Task: estimate the PBE+D3(BJ) result for substitutional In on the Ga site in chalcopyrite copper gallium diselenide (1-in-8 replacement) (remark: doubtful: it includes the strain energy of another functional's geometry).
Answer: substitutional energy 0.30 eV

Task: estimate the PET-OMAD-S (machine-learned potential) result for substitutional Bi on the Se site in WTaS2Se2 (P-6m2) (1-in-8 replacement) (remark: doubtful: it includes the strain energy of another functional's geometry).
Answer: substitutional energy 1.92 eV

Q: What does PET-MAD-S 1.6+D3(BJ) (machine-learned potential) give for substitutional Sn on the As site (site 3 of 3) in Al5P2As3 (Cm) (1-in-9 replacement)?
A: The substitutional energy is 3.00 eV.

Q: What does optB88-vdW give for P substituting for Se (site 5 of 7) in W2Mo2SSe7 (Pm) (1 in 14) (remark: doubtful: it includes the strain energy of another functional's geometry)?
A: The substitutional energy is 1.17 eV.

Q: What does r2SCAN+SOC give for substitutional C on the B site in tungsten tetraboride (Immm) (1-in-32 doping, with +1.5% equibiaxial strain parallel to (001)) (remark: doubtful: it includes the strain energy of another functional's geometry)?
A: The substitutional energy is 2.16 eV.

Task: estimate the PBE+D3(BJ) result for In substituting for Si in Ge3Si3N8 (P-6) (1 in 6) (remark: doubtful: it includes the strain energy of another functional's geometry).
Answer: substitutional energy 5.52 eV

Q: What does PBEsol give for substitutional Cr on the Re site in Re2B (I4/mcm) (1-in-16 replacement) (remark: doubtful: it includes the strain energy of another functional's geometry)?
A: The substitutional energy is -0.63 eV.

Q: What does PET-OMAD-S (machine-learned potential) give for substitutional Al on the Cd site (next to 4 Br and 2 S) in CdSbS2Br (C2/m) (1-in-6 replacement)?
A: The substitutional energy is -0.88 eV.

Task: estimate the r2SCAN result for substitutional Ti on the Mo site (site 1 of 2) in δ3-molybdenum mononitride (1-in-16 replacement) (remark: doubtful: the cells may differ in a second way, such as a distortion that only some of them made, so their differences needn't come from the stated change).
Answer: substitutional energy -2.58 eV

Task: estimate the r2SCAN result for B substituting for C in Na2PdC2 (P-3m1) (1 in 12) (remark: doubtful).
Answer: substitutional energy 1.66 eV

Task: estimate the LDA result for substitutional Sn on the Al site in InAlMg2 (P2/m) (1-in-8 replacement) (remark: doubtful: it includes the strain energy of another functional's geometry).
Answer: substitutional energy -0.42 eV

Q: What does MACE-MPA-0 (machine-learned potential) give for Hf substituting for Ti (3-fold site) in Ti3AlC2 (P63/mmc) (1 in 24)?
A: The substitutional energy is 0.29 eV.